Simulation summary

Formula, Space group, System, Functional, Result
RbCaAg2Te4, I4mm, -, r2SCAN+rVV10, mass density 5.99 g/cm3; energy above the convex hull of competing phases 29 meV/atom; E_coh 3.20 eV/atom; total DOS at the Fermi energy 0.24 per eV per atom
NiAs-type titanium monoantimonide, #194, temperature: 300, "PET-OMAD, anharmonic (SCPH), on a structure that the potential relaxed and DFT didn't", lowest temperature of dynamical stability from SCPH with an MLIP 1900 K